| formula | system | method | remark | (0/-2) defect level below the bottom of the conduction band [eV] |
|---|---|---|---|---|
| interstitial O in amorphous Ga-Zn-O with an Ga/Zn atomic ratio of 1/1 | site whose relaxed q = 0 state is a peroxy group, bonds in Å: first O to Ga 1.93 and Zn 2.02, second O to Zn 1.96 and 1.96 | HSE06 | a learned potential made the glass; not checked against measurements, and a related check on crystals missed; the RPA puts such levels lower in energy; one site in one model; may include the glass's own relaxation | 1.43 |